DFT results

At the HSE06 on r2SCAN geometries level, an In atom (neighbours O at 2.02, 2.05, 2.08, 2.32 and 2.33 Å; nearest metal Ga at 3.13 Å; 5.38 Å from the defect) at an O vacancy (charge +1; the missing O was bonded to 1 Ga and 2 Zn; nearest metals Zn at 1.8 Å, Zn at 2.6 Å, Ga at 3.5 Å, Zn at 3.6 Å and Zn at 3.6 Å) in a-InGaZnO₄ (remark: not checked against measurements; a learned potential made the glass; it may ionize in a larger cell; this method's Ga and In couplings were 30 to 70% too small in two measured radicals; the isotropic part lacks core polarization; this form is never the stable one in HSE06) shows an isotropic hyperfine constant A_iso of ¹¹⁵In of 37.7 MHz, a smallest-magnitude eigenvalue of the In-115 hyperfine matrix of 37.1 MHz, an intermediate-magnitude principal value of the ¹¹⁵In hyperfine tensor of 37.2 MHz and an A_max(¹¹⁵In) (hyperfine principal value of largest magnitude) of 38.7 MHz.